Simulation summary

When the Ge–Si complex (Ge$_{Si}$–Si$_{N}$) in beta-trisilicon tetranitride (charge +2, Cs symmetry, local vibrational mode: the 2nd highest of 3, mostly of atoms other than the defect's Si, in a phonon gap) is calculated with r2SCAN (remark: its lab check passed, but had no case like this), the harmonic wavenumber ν̃ is 807 cm⁻¹.

We ran rev-vdW-DF2 on HCHO adsorbed on Mo(110) with a precoverage of 1.8 CH$_{2}$CHCHCH$_{2}$ nm⁻² (1.12 nm² surface supercell) (remark: the layer has a lower arrangement that the search missed) and found that its shortest C–Mo bond length between adsorbate and surface is 2.29 Å, its shortest H–Mo bond length between adsorbate and surface is 2.07 Å, its shortest O–Mo bond length between adsorbate and surface is 2.09 Å, its largest C-H bond length inside the adsorbate is 1.15 Å and its d(C–O) in the adsorbate is 1.43 Å.

We ran HSE06 on r2SCAN geometries on diffusion of interstitial Mo in hafnium diboride [P6/mmm, hexagonal] (remark: not checked against measurements; a lower path may be missing; a hybrid on so coarse a k-mesh is unreliable in a metal) and found that its E$_{m}$ in the (001) plane is 2.29 eV.

We ran optB88-vdW//rev-vdW-DF2 on the reaction Al(C2H5)Cl* → Al(C2H5)* + Cl* on Al/Cu-terminated θ-CuAl2(101) (remark: the same calculation in rev-vdW-DF2 missed its lab check; the surface itself rearranges) and found that its activation energy from the adsorbed reactant is 0.32 eV.

We ran r2SCAN on potassium metatantalate [Pm-3m, cubic] (cubic perovskite, [111] uniaxial-stress tensile loading, transverse and shear stresses relaxed) (remark: run without spin, though a magnetic state lies lower at the highest stress; on a k-mesh that may miss the band edges; past the first instability in r2SCAN) and found that its computed band-gap energy at 45% tensile elongation is 0.00 eV, its computed band-gap energy at 47.5% tensile elongation is 0.00 eV, its computed band-gap energy at 50% tensile elongation is 0.00 eV, its computed band-gap energy at 52.5% tensile elongation is 0.00 eV, its computed band-gap energy at 55% tensile elongation is 0.00 eV and its computed band-gap energy at 57.5% tensile elongation is 0.00 eV.

We ran rev-vdW-DF2 on an antiparallel bilayer of CdI2-type PbBr2 in AbC CbA stacking (bottom-up stacking notation, uppercase anions) (remark: not checked against measurements; sensitive to the choice of valence shells) and found that its relative stacking energy (AbC AcB set to zero) is 78.57 meV per unit cell and its vertical separation between the closest atomic planes of neighboring layers is 3.793 Å.

When antipolar Pbca-ZrO$_{2}$ with 12.5% of the host cations replaced by gallium and 3.12% of the oxygen sites left vacant to compensate (epitaxial constraint: polar phase (111), biaxial strain 0%, orientation of lowest energy for this phase, 1 SQS, Zr$_{28}$Ga$_{4}$O$_{62}$) is calculated with PBEsol (remark: not checked against measurements), the shortest pseudocubic lattice parameter is 5.014 Å, the intermediate-length cell edge in the pseudocubic setting is 5.063 Å and the longest pseudocubic lattice parameter is 5.232 Å.

When a surface O atom (bonded to H and 2 La, and to Ta of the adsorbate; donating an H bond to O; 0.1 Å below the adsorbate-free surface's top heavy atom) beside the adsorbed product of the step O-H* + O-Ta(NMe2)4* → (O)2Ta(NMe2)3* + HNMe2 (earlier: Ta(NMe2)5 binds at O-H and loses NMe2 as HNMe2) on hexagonal La$_{2}$O$_{3}$(0001) hydroxylated to 10.0 OH groups/nm² (θ = 0.83 nm⁻²) is calculated with r2SCAN+rVV10 (remark: one of several forms of this termination; the surface is metastable, as it has a lower form; the product may have lower forms), the bond length d(O-H) is 0.96 Å, the shortest O-La bond distance is 2.48 Å, the longest O–La bond is 2.57 Å, the surface–adsorbate O–Ta bond length is 2.18 Å and the length of the hydrogen bond donated to oxygen, measured between H and the acceptor is 2.22 Å.

When the band of the symmetric C-H stretch of CH3 bonded to Si (3 modes per cell) at the reacting site before the step O-SiMe3* + [AlMe2(OiPr)]2 → O-Al2Me3(OiPr)2* + SiMe4 (earlier: SiMe3(NMe2) binds at O-H and loses NMe2 as HNMe2) on low-cristobalite SiO$_{2}$(101) (single-silanol coverage: 4.9 nm⁻²) (1.6 nm² supercell) is calculated with rev-vdW-DF2 (remark: such values missed their lab check in r2SCAN+rVV10), the intensity-weighted ⟨ν̃_harm⟩ is 2931 cm⁻¹.

When the Mg–H complex (Mg$_{Ga}$–H$_{i}$) in gallium monoarsenide (charge 0, Cs symmetry, atom: the defect's Mg, with 1 H and 3 As as neighbours) is calculated with r2SCAN (remark: the cell may be too small), the largest eigenvalue of the on-site force-constant matrix (all other atoms held fixed) is 10.4 eV/Å², the on-site force constant along the intermediate principal axis (all other atoms fixed) is 9.41 eV/Å² and the smallest eigenvalue of the on-site force-constant matrix with all other atoms held fixed is 3.27 eV/Å².

We ran r2SCAN on Ba on Hf's site next to interstitial Cu in monoclinic HfO2 [P21/c] (charge -3) (remark: such values missed their lab check) and found that its O 1s binding energy shift relative to defect-free bulk in the initial-state approximation (single atom 3.4 Å from the defect centre) is -0.78 eV, its O 1s binding energy shift relative to defect-free bulk in the initial-state approximation (single atom 3.5 Å from the defect centre) is -0.90 eV, its initial-state O 1s BE shift vs. pristine bulk (one atom at 3.8 Å from the defect center, lower-valued of 2 distinct environments there) is -0.94 eV, its initial-state chemical shift of the oxygen 1s binding energy, referenced to the perfect lattice, for the atom with the higher value of 2 distinct kinds lying 3.8 Å from the centre of the defect is -0.51 eV and its O 1s binding energy shift relative to defect-free bulk in the initial-state approximation (single atom 4.2 Å from the defect centre) is -0.38 eV.

When wurtzite ZnO with Cd on 25% of the cation sites ((0001) film at -3% biaxial strain, one quasi-random Zn36Cd12O48 cell, single domain) is calculated with r2SCAN (remark: not checked against measurements), the piezoelectric coefficient e$_{33}$ is 1.01 C m⁻², the piezoelectric coefficient e$_{31}$ is -0.85 C m⁻², the piezoelectric coefficient e$_{15}$ is -0.66 C m⁻² and the substrate-clamped piezoelectric coefficient (e$_{31}$,f) is -1.35 C m⁻².

We ran PBEsol on HSE06 geometries on Ca on Ga's site next to Ge on Ga's site in beta-Ga2O3 [C2/m] (charge +1, spin 1/2, on the Ga site with 4 O at a mean 1.84 Å and the Ga site with 6 O at a mean 2.00 Å, about C1 symmetry, nucleus: Ge with 4 O at 1.73 to 1.77 Å, part of the defect, 4.85 Å from the atom with the most spin) and found that its ⁷³Ge quadrupolar coupling constant is -28.5 MHz and its Voronoi atomic spin population ρ is 0.000 electrons.

When the elementary step *CH$_{2}$CHCHC → *CHCHCHC + *H on tetragonal-phase MoSi$_{2}$(110) with mixed Mo/Si termination is calculated with optB88-vdW//rev-vdW-DF2 (remark: the same calculation in rev-vdW-DF2 missed its lab check), the activation energy from the adsorbed reactant is 0.77 eV.

When an O atom (bonded to 1 In, 1 Ga and 1 Zn at 1.82 to 2.09 Å) in amorphous 1:2:1 indium-gallium-zinc oxide (defect-free quenched configuration #6) is calculated with LAK on r2SCAN geometries (remark: such values missed their lab check; a learned potential made the glass), the C_Q (e²qQ/h) of ¹⁷O is 4.47 MHz.

When electron-impact dissociative attachment of PH$_{2}$(NiPr$_{2}$) gas forming PH(NiPr$_{2}$) and H⁻ is calculated with r2SCAN-D4//ωB97X-D3(BJ) (remark: not checked against measurements), the reaction threshold energy from thermochemistry at 0 K is 2.24 eV.